{"formula": "Ba-substituted polar orthorhombic ZrO2 with Ba on 3.12% of cation sites and 1.56% of the O sites vacant to compensate it", "case": "(001) epitaxial film, -1% biaxial strain, alloy modeled by one Zr31BaO63 SQS", "xc": "PBEsol", "remark": "not checked against measurements", "mean static permittivity (at fixed strain)": 25.6, "static permittivity normal to the film (at fixed strain)": 27.9, "mean optical permittivity": 5.49, "static permittivity along the long axis a (at fixed strain)": 22.3, "static permittivity along b (at fixed strain)": 26.7, "static permittivity along the polar axis c (at fixed strain)": 27.9}
{"formula": "P42/nmc-phase ZrO2 (tetragonal)", "case": "epitaxial constraint: polar phase (001), biaxial strain -2%, orientation chosen by lowest energy for this phase", "xc": "r2SCAN+rVV10", "mean Bader charge of Zr [e]": 2.70, "mean Bader charge of O [e]": -1.35}
{"formula": "InP", "case": "Zr on the In site (Zr(In)), charge +1, defect conc. 1E20 cm-3, w/o free-carrier scattering", "xc": "r2SCAN + T-matrix and Boltzmann transport", "remark": "this method missed its lab check on dopants that give free carriers; the defect's scattering is probably a little low", "lattice thermal conductivity at 300 K (free paths limited by boundaries to 20 nm) [W/(m K)]": 4.14, "lattice thermal conductivity at 300 K (free paths limited by boundaries to 100 nm) [W/(m K)]": 9.57, "lattice thermal conductivity at 300 K (free paths limited by boundaries to 1000 nm) [W/(m K)]": 19.2}
{"formula": "SiO2 (amorphous, dried, strained and exposed Si, free OH: 1.4/nm²)", "case": "surface Si atom (bonded to 4 O, and to N of the adsorbate; 1.5 Å below the adsorbate-free surface's top heavy atom) beside intact adsorbed imidazole, at a coverage of 0.69/nm²", "xc": "r2SCAN on r2SCAN+rVV10 geometries", "remark": "one small patch, and a learned potential made the glass; the surface is metastable, as it has a lower form", "Bader charge of Si (ground state) [e]": 3.22, "Bader charge of Si (with the core hole, counting its charge) [e]": 3.32}
{"formula": "Ni2Si", "sg": "Pnma", "case": "interstitial H diffusion", "xc": "PBEsol on rescaled r2SCAN geometries", "remark": "not checked against measurements; reaching this path from the most stable site may cost more", "migration barrier for diffusion in three dimensions (without zero-point energy) [eV]": 0.53, "migration barrier for diffusion in three dimensions (with zero-point energy from r2SCAN) [eV]": 0.57}
{"formula": "TaSi2", "sg": "P6422", "case": "(11-21) surface, outer planes as cut: TaSi2/Si/TaSi/Si at depths of 0.0/0.3/0.4/1.8 Å", "experiment": "TaSi2 (P6222): work function = 4.71 eV (298 K)", "xc": "rev-vdW-DF2", "remark": "not checked against measurements", "work function [eV]": 4.50}
{"formula": "CHCHCH* → C2H2* + CH* on Al/Ni-terminated NiAl(110)", "xc": "r2SCAN+rVV10//rev-vdW-DF2", "remark": "the same calculation in rev-vdW-DF2 missed its lab check", "activation barrier from the adsorbed reactant [eV]": 0.92}
{"formula": "gas-phase dissociation HMe-amd⁺ → CH3NC(CH3)NH + CH3⁺", "case": "parent molecule: N,N'-dimethylacetamidine", "xc": "ωB97M-V//ωB97X-D3(BJ)", "remark": "not checked against measurements", "dissociation energy at 0 K [eV]": 5.26}
{"formula": "electron-impact dissociative attachment of InOI gas forming InI and O⁻", "xc": "CCSD(T)//ωB97X-D3(BJ)", "remark": "not checked against measurements", "thermochemical threshold energy at 0 K [eV]": 1.02}
{"formula": "initially bare α-Al2O3(0001), after adsorbing 7.3 HBr per nm²", "case": "reaction HBr(g) → HBr(surface, split or whole), 1.37 nm² cell", "xc": "r2SCAN+rVV10", "remark": "not checked against measurements; a rebuilt layer, which a real surface needn't reach", "mean reaction energy (from zero up to this coverage) [eV]": -1.54, "mean reaction energy (from 5.1 per nm² up to this coverage) [eV]": -0.22}
{"formula": "V_O defect in amorphous In-Zn oxide, In/Zn = 1/3", "case": "number of atoms: 153, sample index: 4", "xc": "r²SCAN", "remark": "a learned potential made the glass; not checked against measurements", "long-range migration barrier from the deepest site (charge +2) [eV]": 1.19}
{"formula": "HfCl4 adsorbed on bare tetragonal SrTiO3(001) with SrO termination", "case": "molecularly adsorbed at 0.83 per nm²", "xc": "RPBE-D3//r2SCAN+rVV10", "remark": "not checked against measurements; the real surface's reconstruction is left out; a bond of the surface opens", "adsorption energy (negative if bound) [eV]": -4.20}
{"formula": "InN(11-20) surface without adsorbates", "case": "reaction Si (adatom) + In (top layer) → Si (top layer) + In (adatom) (incorporation of an adatom), in-plane supercell area 1.40 nm²", "xc": "r2SCAN+rVV10", "remark": "not checked against measurements; includes a rearrangement of the surface", "incorporation energy (negative if favourable) [eV]": -3.18}
{"formula": "gas-phase dissociation AuMe3(PMe3)⁻ (in loosely held pieces) → AuMe2(PMe3)⁻ (as loosely held pieces) + CH3", "xc": "ωB97M-V//ωB97X-D3(BJ)", "remark": "not checked against measurements; the ion is at best metastable; a dipole-bound anion wouldn't show in this basis", "dissociation energy at 0 K [eV]": 0.33}
{"formula": "OH/NH-terminated β-Si3N4(0001) (6.0 and 6.0 nm⁻², respectively)", "case": "ordered monolayer of the silanetriol C11H26O4Si (O-H* + R-Si(OH)3 → O-Si(OH)2R* + H2O, R = 11-hydroxyundecyl)", "xc": "rev-vdW-DF2", "remark": "not checked against measurements; the silanes aren't cross-linked; a small difference, which magnifies errors", "reaction energy per added molecule (on going from 2.00 to 4.00 per nm², negative if favourable) [eV]": -0.9}
{"formula": "Ta2C", "sg": "P-3m1", "case": "interstitial H diffusion, at the highest-energy saddle point for 3D diffusion, H coordinated by 1 C", "xc": "r²SCAN", "shortest H-C distance [Å]": 1.15, "distance of H from the nearest ideal C site [Å]": 1.05, "length of H's hop [Å]": 4.22}
{"formula": "first intermediate in the aqueous cleavage of the Si-N bond of Si(NH2)2(OH)-NH2 (a cluster model of silicon nitride) by F⁻", "case": "3 further explicit waters, etchant at 1 mol/L, associative path; at this point: adduct", "xc": "ωB97M-V/SMD//B3LYP-D4", "Si-N Wiberg bond order (bond to the leaving group)": 0.69, "intrinsic atomic orbital charge on the central Si [e]": 1.78, "intrinsic atomic orbital charge on the leaving N [e]": -1.00, "Si-F Wiberg bond order (new bond)": 0.39}
{"formula": "glassy InGaZnO4", "case": "In atom (bonded to 6 O at 2.10 to 2.43 Å) (the higher in coupling of 2 such), defect-free, melt-quenched sample 6", "xc": "LAK on r2SCAN geometries", "remark": "such values missed their lab check, which had only other elements; a learned potential made the glass", "quadrupole coupling C_Q of ¹¹⁵In [MHz]": 172}
{"formula": "Si(100) 2×1 with both atoms of every dimer bearing one H, and I in place of 5.1 H per nm²", "case": "removal of one surface atom as SiI2(g), 1.18 nm² slab cell", "xc": "rev-vdW-DF2//r2SCAN+rVV10", "remark": "not checked against measurements; an upper bound", "removal energy (at the easiest site found, with any ligands taken from the surface) [eV]": 5.06}
{"formula": "Mg-doped m-HfO2 (P21/c), 3.12 cat% Mg, with 1.56% compensating O vacancies", "case": "epitaxially strained to the (001) plane of the polar phase at -1% biaxial strain, in its own lowest-energy orientation, single Hf31MgO63 SQS", "xc": "PBEsol", "remark": "not checked against measurements", "mean static permittivity (at fixed strain)": 17.4, "static permittivity normal to the film (at fixed strain, with its long axis along the film's normal and its twofold axis in the film's plane)": 14.9, "mean optical permittivity": 4.91, "lowest principal static permittivity (at fixed strain)": 14.6, "middle principal static permittivity (at fixed strain)": 18.5, "highest principal static permittivity (at fixed strain)": 19.2}
{"formula": "B-substituted wurtzite Al0.75Sc0.25N (8.33% cation-site substitution)", "case": "(0001) epitaxial film, biaxial strain of +3%, alloy modelled by one Al32Sc12B4N48 SQS, spatially uniform P reversal passing through hexagonal BN-like layers", "xc": "r2SCAN+rVV10", "remark": "not checked against measurements", "switching barrier [meV per formula unit]": 116.3, "energy of the reversed state relative to the start, with the dopants left in place [meV per formula unit]": 13.2}
{"formula": "the aqueous cleavage of the Si-O bond of Si(OSiH3)F2-OSiH3 (a cluster model of SiO2) by water (helped by NH3)", "case": "3 further explicit waters, etchant at 1 mol/L, an alternative to the lowest path found, associative path", "xc": "r2SCAN-D4/SMD//B3LYP-D4", "remark": "this method missed its lab check", "Gibbs energy barrier at 25 °C (largest rise from the reactants or any minimum reached first) [kJ/mol]": 56.0}
{"formula": "an isolated pair of neutral Ni and In atoms", "case": "lowest electronic state found, relative to the separate atoms", "xc": "scalar-relativistic LDA", "remark": "not checked against measurements", "interaction energy (0.7 Å apart) [eV]": 621.5, "interaction energy (0.8 Å apart) [eV]": 377.0, "interaction energy (0.9 Å apart) [eV]": 236.4, "interaction energy (1 Å apart) [eV]": 149.7, "interaction energy (1.1 Å apart) [eV]": 94.60, "interaction energy (1.2 Å apart) [eV]": 58.75}
{"formula": "Al in place of one Ni atom 2.0 Å below the ferromagnetic Ni(111) surface", "xc": "RPBE on rescaled rev-vdW-DF2 geometries", "remark": "the same calculation in rev-vdW-DF2 missed its lab check on pure metals", "substitution energy (Al taken from solid Al, Ni returned to ferromagnetic solid Ni) [eV]": -1.58, "segregation energy (from the like site 4.0 Å deep, negative if this site is favored) [eV]": -0.11}